Within r²SCAN+U, BaF7MgTi [P2_1/c, No. 14] is found to have an average partial charge on barium by Bader partitioning of 1.77 e, an average partial charge on magnesium by Bader partitioning of 1.79 e, an average partial charge on titanium by Bader partitioning of 2.20 e and an average partial charge on fluorine by Bader partitioning of -0.82 e. CoGaRh2 [P4/mmm, No. 123] was studied in DFT-r2SCAN (remark: metallic, and in good metals electrons carry most of the heat), where its Pugh's ductility index (B/G) equals 2.51, its longitudinal wave velocity equals 5.62 km s⁻¹, its transverse sound velocity equals 2.87 km s⁻¹, its Debye velocity equals 3.21 km s⁻¹, its Debye temp. equals 404 K and its minimum phonon thermal conductivity equals 1.1 W/m·K. Within DFT-r2SCAN, AgBiMo4O14 [I4, No. 79] is found to have an n-type DOS effective mass of 5.6 m₀, an effective density of states at the conduction band edge at 300 K of 3.3e+20 cm^-3, a CB1–CB2 separation of 0.08 eV, a valence band DOS mass of 27 m₀, an effective density of states for holes at T = 300 K of 3.5e+21 cm^-3 and a ΔE(VB1–VB2) of 0.24 eV. C20H20N2O8Zn [P-1] was studied in r²SCAN+rVV10, where its electron effective mass parallel to the layers equals 6.7 m₀, its n-type DOS effective mass equals 6.7 m₀, its effective density of states at the conduction band edge at 300 K equals 4.4e+20 cm^-3, its CB1–CB2 separation equals 1.13 eV, its effective mass of holes equals 37 m₀ and its in-plane hole effective mass m*h,∥ equals 38 m₀. Within DFT-r2SCAN, Y3Np2O10 [C2/m] is found to have a μ0M of 0.19 T and a P(EF) of 100 %. LiMnPa2Se6 [R3, No. 146] was studied in r²SCAN+rVV10 shifted to the HSE06 gap, where its n⊥c (λ = 589 nm) equals 3.04 and its refractive index n in the crystallographic c direction at λ = 589 nm equals 2.60. Within DFT-r2SCAN, CdHLiPt2 [P4/mmm, No. 123] is found to have a reflectivity at 450 nm of 49 %, a reflectivity at 550 nm of 49 %, a reflectivity at 633 nm of 48 % and a reflectivity at 650 nm of 47 %. GaGeNi6 [P4/mmm, No. 123] was studied in DFT-r2SCAN, where its formation energy equals -0.26 eV/atom.